Calculated properties

DFT-r2SCAN run on BaAgGe3 (I4mm) finished: wavenumber of the lowest-lying optical phonon at the Brillouin zone centre (negative if imaginary) = 80.69 cm-1
PET-OMat-S (machine-learned potential) run on FeGaPb (F-43m) (remark: not the ground state) finished: mean atomic volume = 21 Å³ per atom
DFT-r2SCAN run on GeSi5 (I-4m2), -1% [110] uniaxial strain (remark: without LO-TO splitting) finished: ω_max(Γ) = 507 cm-1
DFT (LDA) run on LaSc2Mg3 (P4/mmm) finished: formation energy = 0.0 eV/atom
DFT-PBEsol run on ordered Mg0.5Zn0.5O (P-4m2) finished: transverse sound velocity vt of the polycrystalline aggregate = 3.150 km s⁻¹, Debye temperature from elastic constants = 462.9 K
r2SCAN+D4 run on SiO2 (Ibam), -2.4% [100] uniaxial strain finished: mean high-frequency relative permittivity = 2.380, mean long-wavelength refractive index = 1.543; vs experiment: unstrained SiO2 (quartz, P3121): refractive index = 1.54 (at 633 nm); unstrained SiO2 (α-quartz, P3121): electronic permittivity = 2.4
DFT-PBEsol run on LaYTl2Te3S (Pm) finished: hole effective mass (harmonic mean over directions) = 0.303 m_e, isotropic shear modulus μ (Hill approximation) = 18.18 GPa, modulus of elasticity (Hill average) = 45.10 GPa, frequency of the highest optical mode at Γ in the computed cell = 216.0 cm-1, mixing energy relative to LaYTl2S4 and LaYTl2Te4 in the P2/m structure = 19.28 meV/atom, νH = 0.241
DFT-r2SCAN run on TlAu2Sb (Pm) finished: volumetric mass density = 12.86 g/cm^3, average nearest-neighbor distance ⟨dNN⟩ = 2.862 Å, unit-cell edge length a = 4.291 Å, b = 3.943 Å, unit-cell edge length c = 5.634 Å, lattice parameter β (conventional cell) = 102.6 degrees
AM05 run on Ag2PtCuAl2 (C2) (remark: doubtful: the cells may differ in a second way, such as a distortion that only some of them made, so their differences needn't come from the stated change) finished: mean atomic volume = 15 Å³ per atom
DFT-HSE06 run on Mg2Zn3Se4Te (Imm2) finished: calculated energy gap = 2.2 eV
DFT-PBEsol run on LiInSb (P-3m1) finished: mean atomic volume = 27 Å³ per atom
DFT-HSE06 run on Pt3Au2 (P-3m1), ε_biax = +2% in the (11-20) plane finished: calculated energy gap = 0.0 eV
DFT-PBEsol run on Ba2Zn2SiAl (P-6m2), with the lattice vectors of Ba2Zn2SiSn finished: ρ(300 K) = 60 μΩ cm
DFT-HSE06 run on Cd2HfO4 (C2/m) finished: calculated min. direct gap = 3.242 eV
DFT-r2SCAN run on YRu2P2 (I4/mmm), +1.12% [100]/[001] shear strain finished: electronic density of states near the Fermi level (within about 0.2 eV) = 0.357 states/eV per atom, E_strain = 0.571 meV/atom, shear component of the stress tensor = 1.056 GPa
rVV10+SOC run on Zr2PtS2Se4 (P3m1) (remark: doubtful: the gap is so narrow that the bands may be crossed or inverted) finished: calculated energy gap = 0.0 eV